Computed values

At the hybrid DFT (HSE06) level, the Li_Ge defect in zinc-blende Ge0.5Si0.5 (atoms exchanged with reservoirs of the pure elements) (remark: not converged with the cell's size; not checked against measurements) shows an energy of formation for net charge 0 with the electron chemical potential at the VBM of 3.17 eV.
At the hybrid DFT (HSE06) level, the Cu_i defect in silicon carbodiimide nitride (Si2CN4) (Aea2) (atoms exchanged with reservoirs of the pure elements) (remark: a lower state may be missing; not checked against measurements) shows an energy of formation for net charge -3 with the electron chemical potential at the VBM of 16.13 eV.
At the r²SCAN with HSE06 band edges level, the Sr_Al defect in ordered In0.25Al0.75As (P-43m) (atomically ordered alloy, growth limit most favourable to defect formation, strontium and aluminum chemical potentials of -2.57 and -1.15 eV, respectively, measured from the elements) (remark: not converged with the cell's size; not checked against measurements) shows an energy of formation for net charge -1 with the electron chemical potential at the VBM of 3.23 eV and an energy of defect formation with the Fermi level at the gap centre of 2.15 eV.
According to r²SCAN+rVV10 with HSE06 band edges + a hydrogenic model with r²SCAN's band mass, the I_Se defect in alpha-bismuth selenide (substituting at Wyckoff site 6c with 3 Bi around it at a mean 2.85 Å, best-case growth environment for doping, I at -1.06 eV and Se at -0.73 eV versus their elemental reservoirs) (remark: not checked against measurements) has an energy of formation for net charge 0 with the electron chemical potential at the VBM of 0.70 eV.